Calculated properties

triclinic InGa3O6 (space group #2) was studied in Slack's formula on r²SCAN's elastic constants, where its Slack-model lattice thermal conductivity κL at 300 K equals 4.6 W m-1 K-1.

Within Slack's formula on r²SCAN's elastic constants, FeB2 (space group Pnma) is found to have a Slack-model lattice thermal conductivity κL at 300 K of 90.8 W m-1 K-1.

Within Slack's formula on r²SCAN+rVV10's elastic constants, tetragonal KInTe2 (space group #140) is found to have a Slack-model lattice thermal conductivity κL at 300 K of 2.1 W m-1 K-1.

LiCuVO4 (space group Imma) was studied in Slack's formula on r²SCAN's elastic constants, where its Slack-model lattice thermal conductivity κL at 300 K equals 5.2 W m-1 K-1.

tetragonal Cd2TeS (space group #115) was studied in Slack's formula on r²SCAN+rVV10's elastic constants, where its Slack-model lattice thermal conductivity κL at 300 K equals 1.1 W m-1 K-1.

Within Slack's formula on r²SCAN+rVV10's elastic constants, monoclinic Tl3BS3 (space group #11) is found to have a Slack-model lattice thermal conductivity κL at 300 K of 0.3 W m-1 K-1.

cubic Al4SbAs3 (space group #215) was studied in Slack's formula on r²SCAN+rVV10's elastic constants, where its Slack-model lattice thermal conductivity κL at 300 K equals 9.0 W m-1 K-1.

Within Slack's formula on r²SCAN's elastic constants, monoclinic Ag8Bi7MoF32 (space group #12) is found to have a Slack-model lattice thermal conductivity κL at 300 K of 0.4 W m-1 K-1.

Within Slack's formula on r²SCAN+rVV10's elastic constants, cubic MgCd24Be7Se32 (space group #215) is found to have a Slack-model lattice thermal conductivity κL at 300 K of 0.3 W m-1 K-1.

tetragonal Ba8CaZn7As8F8 (space group #119) was studied in Slack's formula on r²SCAN's elastic constants, where its Slack-model lattice thermal conductivity κL at 300 K equals 1.6 W m-1 K-1.

Within Slack's formula on r²SCAN+rVV10's elastic constants, monoclinic MgAl(HPO4)(PO4)·2H2O (space group #4) is found to have a Slack-model lattice thermal conductivity κL at 300 K of 3.1 W m-1 K-1.

rhombohedral Mg8Sc15AlO32 (space group #166) was studied in Slack's formula on r²SCAN's elastic constants, where its Slack-model lattice thermal conductivity κL at 300 K equals 5.0 W m-1 K-1.

Within Slack's formula on r²SCAN's elastic constants, orthorhombic Na2AgSb (space group #63) is found to have a Slack-model lattice thermal conductivity κL at 300 K of 2.5 W m-1 K-1.